Calculated properties

| Crystal | Case | Functional | Remark | Result |
|---|---|---|---|---|
| reaction Al(CH3CH(CH2)CH3)3I* + Cu* → Al(CH3CH(CH2)CH3)2I* + Cu(CH3CH(CH2)CH3)* on Al/Cu-terminated θ-CuAl2(101) | - | RPBE//rev-vdW-DF2 | this method puts whole depositions too far uphill; a bond is so stretched that an adsorbate may be little more than its pieces | energy of reaction with all species adsorbed separately -0.21 eV |
| a-As$_{2}$Se$_{3}$ | reaction Se-Se + H2O → Se-OH + H-Se of one molecule with one Se-Se bond, at one 2.46 Å bond picked for a low transition state, with the attacked Se bonded to 1 As and 1 Se, and the leaving Se to 1 As and 1 Se at an angle of 80° to the bond | rev-vdW-DF2 on r2SCAN+rVV10 geometries | the same calculation in r2SCAN+rVV10 missed its lab check on reaction energies; a learned potential made the glass | overall reaction energy from the free gas molecule and guest-free glass to the product (negative if downhill) 0.96 eV |
| reaction Ti(N(CH3)2)2Cl2* + H* → Ti(N(CH3)2)2Cl* + HCl* on Si-terminated C49-TiSi2(021) (axes a < c < b) | - | RPBE//rev-vdW-DF2 | this method puts whole depositions too far uphill | energy of reaction with all species adsorbed separately 0.97 eV |
| CH$_{3}$CH$_{2}$CHCH$_{2}$(a) → CH$_{3}$CHCHCH$_{2}$(a) + H(a) on the Rh(100) facet | - | rev-vdW-DF2 | not checked against measurements | energy of reaction with all species adsorbed separately -0.50 eV |
| reaction Hf(N(CH3)2)2(NH3)(Cp)* → Hf(N(CH3)2)(NH3)(Cp)* + N(CH3)2* on Hf/N-terminated HfN(100) | - | r2SCAN+rVV10//rev-vdW-DF2 | this method puts whole depositions too far uphill | energy of reaction with all species adsorbed separately 0.10 eV |
| reaction hfac* + HI* → Hhfac* + I* on Cu(111) | Hhfac: hexafluoroacetylacetone (enol), hfac: hexafluoroacetylacetonate | rev-vdW-DF2 | not checked against measurements | energy of reaction with all species adsorbed separately -1.49 eV |
| a-InGaZnO$_{4}$ | reaction Zn-O + CH3OH → Zn-OCH3 + H-O of one molecule with one Zn-O bond, lowest among the bonds of this kind examined | r2SCAN+rVV10 | this method missed its lab check on reaction energies; a learned potential made the glass; the search is unsure in glasses with a metal; the attacked bond doesn't fully break | overall reaction energy from the free gas molecule and guest-free glass to the product (negative if downhill) 0.08 eV |
| loss of one I atom from adsorbed SiH$_{2}$I$_{2}$ to the Co/Si-terminated CoSi$_{2}$(110) surface, leaving SiH$_{2}$I* and I* | - | r2SCAN+rVV10//rev-vdW-DF2 | not checked against measurements | energy of reaction with all species adsorbed separately -1.37 eV |